Computed values

InCd2Ca3 in Cmmm by r²SCAN -> reflectance trough wavelength 660 nm, dip reflectance 49 %